clean (111) facet of Cu<sub>2</sub>O, ordered monolayer of the sulfonic acid C12H26O3S (R-SO3H → RSO3* + H*, R = dodecyl, H* on a surface anion)
functional: r2SCAN+rVV10 on rev-vdW-DF2 geometries
remark: this kind of calculation missed its lab check; a non-stoichiometric surface may be more stable; at one density or more, not every molecule is bonded to the surface; at one density or more, protons moved, so the layer isn't quite the equation's product; at one density or more, includes a rearrangement of the surface
grafting density σ with the lower energy per molecule (tested at 3.23 and 4.84): 3.23 molecules/nm²

bare (001) surface of the monoclinic polymorph of HfO<sub>2</sub>, ordered monolayer of the phosphonic acid C10H6F17O3P (R-PO(OH)2 → RPO3H* + H*, R = 1H,1H,2H,2H-perfluorodecyl, H* on a surface anion)
functional: r2SCAN+rVV10 on rev-vdW-DF2 geometries
remark: this kind of calculation missed its lab check; at one density or more, includes a rearrangement of the surface; at one density or more, protons moved, so the layer isn't quite the equation's product; at one density or more, the reference surface relaxed to a lower form
grafting density σ with minimum energy per molecule (σ = 1.9, 2.53 or 3.79): 1.90 molecules/nm²

adsorbate-free Ru(0001) surface, ordered monolayer of the alkyne C14H26 (R-C≡CH → RCC* + ½ H2, R = dodecyl)
functional: optB88-vdW on rev-vdW-DF2 geometries
remark: this kind of calculation missed its lab check
grafting density σ with minimum energy per molecule (σ = 3.97, 4.54 or 5.29): 3.97 molecules/nm²

adsorbate-free Ta(110) surface, ordered monolayer of the carboxylic acid C19H38O2 (R-COOH → RCOO* + ½ H2, R = octadecyl)
functional: r2SCAN+rVV10 on rev-vdW-DF2 geometries
remark: this kind of calculation missed its lab check; at one density or more, a carboxylate has bent over, and binds through its carbon too
grafting density σ with minimum energy per molecule (σ = 3.72, 4.35 or 5.21): 4.35 molecules/nm²

adsorbate-free Cu(111) surface, ordered monolayer of the phosphonic acid C12H27O3P (R-PO(OH)2 → RPO3* + H2, R = dodecyl)
functional: optB88-vdW on rev-vdW-DF2 geometries
remark: this kind of calculation missed its lab check; at one density or more, includes a rearrangement of the surface; at one density or more, without spin, though the layer may be magnetic
grafting density σ with minimum energy per molecule (σ = 3.64, 4.55 or 5.21): 4.55 molecules/nm²

bare Au(111), ordered monolayer of the thiol C11H25NS (R-SH → RS* + ½ H2, R = 11-aminoundecyl)
functional: rev-vdW-DF2
remark: this kind of calculation missed its lab check; without the metal adatoms that real thiolates bind; without the herringbone reconstruction
grafting density σ with minimum energy per molecule (σ = 3.92, 4.58 or 5.49): 4.58 molecules/nm²

bare Mo(110), ordered monolayer of the alkyne C10H18 (R-C≡CH → RCC* + ½ H2, R = octyl)
functional: r2SCAN+rVV10 on rev-vdW-DF2 geometries
remark: this kind of calculation missed its lab check
grafting density σ with minimum energy per molecule (σ = 3.58, 4.09 or 4.77): 3.58 molecules/nm²

bare monoclinic ZrO2(-111), ordered monolayer of the thiol C4H10S (R-SH → RS* + H*, R = butyl, H* on a surface anion)
functional: optB88-vdW on rev-vdW-DF2 geometries
remark: this kind of calculation missed its lab check; at one density or more, protons moved, so the layer isn't quite the equation's product
grafting density σ with the lower energy per molecule (tested at 2.25 and 4.51): 2.25 molecules/nm²

bare α-Al<sub>2</sub>O<sub>3</sub>(0001) slab, ordered monolayer of the thiol C2H6S (R-SH → RS* + H*, R = ethyl, H* on a surface anion)
functional: optB88-vdW on rev-vdW-DF2 geometries
remark: this kind of calculation missed its lab check
grafting density σ with minimum energy per molecule (σ = 2.56, 3.41 or 5.11): 2.56 molecules/nm²

bare monoclinic WO3(001), ordered monolayer of the phosphonic acid C12H24F3O3P (R-PO(OH)2 → RPO3H* + H*, R = 12,12,12-trifluorododecyl, H* on a surface anion)
functional: BEEF-vdW on rev-vdW-DF2 geometries
remark: this kind of calculation missed its lab check; at one density or more, protons moved, so the layer isn't quite the equation's product
grafting density σ with the lower energy per molecule (tested at 1.84 and 3.69): 1.84 molecules/nm²

clean (101) facet of anatase-phase TiO<sub>2</sub>, ordered monolayer of the sulfonic acid C18H38O3S (R-SO3H → RSO3* + H*, R = octadecyl, H* on a surface anion)
functional: BEEF-vdW on rev-vdW-DF2 geometries
remark: this kind of calculation missed its lab check
grafting density σ with minimum energy per molecule (σ = 2.58, 3.45 or 5.17): 2.58 molecules/nm²

adsorbate-free Co(0001) surface, ordered monolayer of the phosphonic acid C11H25O3P (R-PO(OH)2 → RPO3H* + ½ H2, R = undecyl)
functional: rev-vdW-DF2
remark: this kind of calculation missed its lab check
grafting density σ with minimum energy per molecule (σ = 3.17, 3.81 or 4.76): 4.76 molecules/nm²